1. Au1 Ge3 Pd3 Sn1 Sr2 (Cm): SG4 (remark: doubtful: it includes the strain energy of another functional's geometry) excess enthalpy over a mechanical mixture of P-4m2 Sr2Pd4SnGe3 and P-4m2 Sr2Au4SnGe3 -0.627 meV/atom